When the removal of one surface atom as GaBr3(g) on initially clean GaAs(110) with 6.7 adsorbed HBr molecules per nm² (1.35 nm² cell) is calculated with RPBE//r²SCAN+rVV10 (remark: not checked against measurements; a rebuilt layer, which a real surface needn't reach; an upper bound), the lowest removal energy found among the sites, with any ligands supplied by the surface is 0.34 eV.

When the reaction Si-H* + Y(MeCp)3 → Si-Y(MeCp)2* + MeCpH (ligand exchange on a hydrogen-ended surface) on Si(100)-(2×1) with a monolayer of hydrogen (one H on every dimerized Si) (1.18 nm² cell) is calculated with transition-state theory on rev-vdW-DF2//r²SCAN+rVV10 (remark: not checked against measurements; the products lie above the transition state), the log_10 k(100 °C) for barrier crossing by the adsorbed reactant (k in s⁻¹) is -0.9, the log_10 k(200 °C) for barrier crossing by the adsorbed reactant (k in s⁻¹) is 1.8, the log_10 k(300 °C) for barrier crossing by the adsorbed reactant (k in s⁻¹) is 3.6 and the log_10 k(400 °C) for barrier crossing by the adsorbed reactant (k in s⁻¹) is 4.8.

We ran ωB97M-V/SMD//B3LYP-D4 on the aqueous reaction of water with the GeSe model cluster GeH₂(OH)-SeGeH₃ that breaks the Ge–Se bond (3 further explicit waters, in pure water, direct path with no adduct) (remark: this method missed its lab check) and found that its electronic energy change on forming the reactant complex from the isolated reactants is -36.5 kJ mol⁻¹, its electronic energy of the transition state relative to the separated reactants, Ge-O forms, Ge-Se breaks and H transfer is 22.8 kJ mol⁻¹ and its E_elec(PC) rel. to isolated reactants is 2.8 kJ mol⁻¹.

We ran harmonic transition-state theory on RPBE//rev-vdW-DF2 on the reaction Ti(CH3CH(CH3)O)4* → Ti(CH3CH(CH3)O)3(CH3C(CH3)O)* + H* on Si-terminated C54-TiSi2(111) precovered with 13.2 H per nm² (1.82 nm² cell) (remark: the surface itself rearranges; the layer has a lower arrangement that the search missed; the layer rearranges into a higher form than its reference, and a lower one may exist; the search may have missed a lower arrangement of the layer; may include a further rebuilding of the surface; may be too fast, as any rise to the separated fragments isn't counted; the reactant is unbound in this method, so this means little) and found that its log₁₀ of the forward rate constant kf (s⁻¹) at 200 °C is -5.5, its log₁₀ of the forward rate constant kf (s⁻¹) at 300 °C is -2.2 and its log₁₀ of the forward rate constant kf (s⁻¹) at 400 °C is 0.2.

We ran r²SCAN+rVV10 on a shorted capacitor of polar (Pca21) Hf0.5Zr0.5O2 (001) between Ru(0001) electrodes (8 cation planes thick, ordered alloy, hcp Ru strained to fit the film, abrupt single-domain model, polarization counted from cubic fluorite, polarized from bottom to top, with one O moved from the film's outermost layer into the electrode at the bottom interface, one per 79 Å², neutral cell, planes counted from the interface that the polarization points away from) (remark: not checked against measurements; the electrode is strained by up to 5.9%) and found that its layer-resolved defect-induced band shift vs. EF (cation layer 7) is -0.01 eV and its layer-resolved defect-induced band shift vs. EF (cation layer 8) is 0.01 eV.

When SiFCH₃* → SiCH₃* + F* on the Si-terminated Mo₅Si₃(110) surface is calculated with optB88-vdW//rev-vdW-DF2 (remark: not checked against measurements), the ΔE_rxn (species adsorbed separately) is 0.34 eV.

When Rh₂Si (space group Pnma) (Co2Si-type structure, axes b < a < c, in tension along [010], other stresses relaxed) is calculated with DFT (r2SCAN), the volume strain εV in tension at ε = 1% is 0.2 %, the volume strain εV in tension at ε = 2.5% is 0.6 %, the volume strain εV in tension at ε = 5% is 1.4 %, the volume strain εV in tension at ε = 7.5% is 2.2 % and the volume strain εV in tension at ε = 10% is 3.1 %.

We ran harmonic transition-state theory on rev-vdW-DF2 on the dissociation of adsorbed HCOOH into adsorbed HCOO and H on CO-precovered Ru(0001) (5.9 CO per nm²) (1.02 nm² cell) (remark: this method missed its lab check on clean surfaces' barriers) and found that its log₁₀ of the forward rate constant kf (s⁻¹) at 200 °C is 10.5, its log₁₀ of the forward rate constant kf (s⁻¹) at 300 °C is 11.0, its log₁₀ of the forward rate constant kf (s⁻¹) at 400 °C is 11.4 and its log10 of the site-normalized backward rate constant in s⁻¹ at unit coverages, 300 °C is 2.4.

When Y migration by the vacancy mechanism in TaC (space group Fm-3m) (on Ta's site, paired with a vacancy of Ta, rich limits set by the pure elements or spontaneous vacancies, ignoring other compounds) is calculated with DFT (r2SCAN) (remark: this method missed its lab check; diffusion in real samples may be far faster), the diffusion activation energy at the equilibrium vacancy concentration under Ta-rich conditions is 8.00 eV and the diffusion activation energy at the equilibrium vacancy concentration under C-rich conditions is 7.37 eV.

We ran harmonic transition-state theory on optB88-vdW//rev-vdW-DF2 on the Cu(acac)2* → Cu(CH₃C(O)CHC(CH₂)O)(acac)* + H* step on Al-terminated θ-CuAl₂(001) with 5.5 C₂H₅ per 100 Å² preadsorbed (1.83 nm² cell, acac: acetylacetonate) (remark: the same calculation in rev-vdW-DF2 missed its lab check on clean surfaces' barriers; the surface itself rearranges; the layer rearranges into a higher form than its reference, and a lower one may exist; an adsorbed state may be short-lived; it may split as it lands; may be too fast, as any rise to the separated fragments isn't counted) and found that its log₁₀ of the forward rate constant kf (s⁻¹) at 200 °C is 2.4, its log₁₀ of the forward rate constant kf (s⁻¹) at 300 °C is 4.3 and its log₁₀ of the forward rate constant kf (s⁻¹) at 400 °C is 5.6.

When the reaction SiH2I2* → SiH2I* + I* on Si-terminated tetragonal MoSi2(112) precovered with 14.5 F per nm² (1.24 nm² cell) is calculated with harmonic transition-state theory on optB88-vdW//rev-vdW-DF2 (remark: the same calculation in rev-vdW-DF2 missed its lab check on clean surfaces' barriers; the layer has a lower arrangement that the search missed; the surface itself rearranges; the layer rearranges into a higher form than its reference, and a lower one may exist; may include a further rebuilding of the surface; only an estimate, as no saddle converged), the log10 γ (reaction probability per gas-phase collision with the surface, no blocking by the layer, 300 °C) is -40.5.

We ran TASK on an O vacancy near the interface of amorphous Al2O3 on β-Ga2O3(-201) (3.4 Å into the amorphous Al2O3 from interface 1, at a site bonded to 3 Al) (remark: one site in one model; a metastable level in HSE06; a lower structure may be missing; the same calculation in HSE06 missed its lab check) and found that its ε(+2/+1) − E_VBM(β-Ga₂O₃) is 3.85 eV.

When the Ir(hfac)(CO)₂* → Ir(CF₃C(O)CC(CF₃)O)(CO)₂* + H* step on an iridium(111) surface precovered with 5.6 CO per nm² (1.61 nm² cell, hfac: hexafluoroacetylacetonate) is calculated with r²SCAN+rVV10//rev-vdW-DF2 (remark: the same calculation in rev-vdW-DF2 missed its lab check on clean surfaces' barriers; it binds differently on the clean surface), the coverage-induced shift of the transition-state energy from its clean-surface value, both relative to the gas phase is 0.93 eV.

We ran r²SCAN + T-matrix and Boltzmann transport on La_Si in 4H-carborundum (4H polytype, quasi-cubic (k) Si site, neutral, 1 unpaired electron, 1e20 defects/cm³) (remark: this method missed its lab check; leaves out scattering by the defect's spin or reorientation) and found that its phonon thermal conductivity normal to the c-axis at 300 K is 125 W m-1 K-1 and its c-axis lattice thermal conductivity κL at 300 K is 113 W m-1 K-1.

We ran HISS on an As vacancy near the interface of Al₂O₃ on cation-terminated In₀.₅Ga₀.₅As(001) (4.9 Å into the In0.5Ga0.5As from interface 1, the upper cation-terminated (001) face of In0.5Ga0.5As against Al2O3, at a site bonded to 2 Ga + 2 In) (remark: one site in one model; includes a wider rearrangement of the stack; not converged with the cell's size; the same calculation in HSE06 missed its lab check) and found that its Hubbard U of the defect level, U_eff, with q = +2 as the middle charge state is -0.60 eV, its Hubbard U of the defect level, U_eff, with q = +1 as the middle charge state is 1.48 eV, its Hubbard U of the defect level, U_eff, with q = 0 as the middle charge state is -0.06 eV and its Hubbard U of the defect level, U_eff, with q = -1 as the middle charge state is 0.39 eV.

When hydrogen-doped P6₃mc ZnO with 1.39% substitution on the oxygen sublattice (5.9×10²⁰ dopant atoms/cm³) (periodic array of neutral dopants, at the undoped r2SCAN lattice, no spin-orbit coupling) is calculated with DFT (r2SCAN) (remark: the same calculation in HSE06 missed its lab check), the Fermi energy measured from the top of the valence band is 2.123 eV, the optical band gap widening is 0.978 eV, the electron optical mass is 0.425 mₑ and the ωp (unscreened) is 1.38 eV.